Calculated properties

Calculations on a sheet of GeTe with GGA-PBEsol yield a lowest ω<sub>opt</sub>(Γ) (< 0 if imaginary) of 55.50 cm-1.
With GGA-PBEsol, we obtain for Cs<sub>2</sub>AgYCl<sub>6</sub> (P4/mmm, no. 123) a lowest ω<sub>opt</sub>(Γ) (< 0 if imaginary) of 19.84 cm-1.
With PET-OMat-S (machine-learned potential), we obtain for GaAlNP (P3m1, no. 156) a lowest ω<sub>opt</sub>(Γ) (< 0 if imaginary) of 110.2 cm-1.
Calculations on fcc CrH<sub>2</sub> with SevenNet-l3i5 (machine-learned potential) (remark: not the ground state) yield a lowest ω<sub>opt</sub>(Γ) (< 0 if imaginary) of 690.0 cm-1.